Computed values

harmonic transition-state theory on rev-vdW-DF2 predicts that the reaction MoCp(CO)2(NO)* → Mo(CO)2(NO)* + (Cp)* on Mo(321) precovered with 1.8 (Cp) per nm² (simulation cell of 1.67 nm² in the surface plane) (remark: this method missed its lab check on clean surfaces' barriers; an adsorbed state may be short-lived; the barrier may be far too high, as the path may not begin at the reactant's lowest pose; may be too fast, as any rise to the separated fragments isn't counted) has a log10 of the forward rate coefficient in s⁻¹ at 200 °C of -2.1, a log10 of the forward rate coefficient in s⁻¹ at 300 °C of 0.7 and a log10 of the forward rate coefficient in s⁻¹ at 400 °C of 2.6.
harmonic transition-state theory on r2SCAN+rVV10//rev-vdW-DF2 gives the CH$_3$OH* + O* → CH$_3$O* + OH* step on the (10$\bar{1}$1) surface of Ru (remark: the same calculation in rev-vdW-DF2 missed its lab check on barriers) a log10 k$_{fwd}$ (s⁻¹ per site, unit coverages) at 200 °C of 10.6, a log10 k$_{fwd}$ (s⁻¹ per site, unit coverages) at 300 °C of 10.8, a log10 k$_{fwd}$ (s⁻¹ per site, unit coverages) at 400 °C of 11.0 and a lg(k$_{rev}$/s⁻¹) at 300 °C, site-normalised, unit coverages of 7.1.
harmonic transition-state theory on RPBE//rev-vdW-DF2 predicts that the CHCHO* fragmentation step giving HCO* + CH* on an Ir(211) slab has a log10 of the forward rate coefficient in s⁻¹ at 200 °C of 2.6, a log10 of the forward rate coefficient in s⁻¹ at 300 °C of 4.4, a log10 of the forward rate coefficient in s⁻¹ at 400 °C of 5.7 and a lg(k$_{rev}$/s⁻¹) at 300 °C, site-normalised, unit coverages of -0.8.
harmonic transition-state theory on r2SCAN+rVV10//rev-vdW-DF2 gives CH$_3$CH$_2$CH$_3$(a) → CH$_3$CH$_2$CH$_2$(a) + H(a) on the Rh(111) facet (remark: the same calculation in rev-vdW-DF2 missed its lab check on barriers; the slab's lower magnetic state isn't used) a log10 of the forward rate coefficient in s⁻¹ at 200 °C of 7.3, a log10 of the forward rate coefficient in s⁻¹ at 300 °C of 8.2, a log10 of the forward rate coefficient in s⁻¹ at 400 °C of 8.8, a lg(k$_{rev}$/s⁻¹) at 300 °C, site-normalised, unit coverages of 7.4 and a log10 of the reaction probability per incident gas molecule at 300 °C of -2.1.